r2SCAN+rVV10 predicts that Sr5Bi2Te2 [P21/c, monoclinic] has a V/N of 37 Å³ per atom.

DFT (r2SCAN) gives HfCu2Si2 [Cmcm, orthorhombic] a V/N of 14 Å³ per atom.

r2SCAN+rVV10 predicts that Mg2CdTe3 [Cmc21, orthorhombic] has a V/N of 34 Å³ per atom.

DFT (r2SCAN) predicts that Ta3Au2C2H2 [R-3m, rhombohedral] has a V/N of 11 Å³ per atom.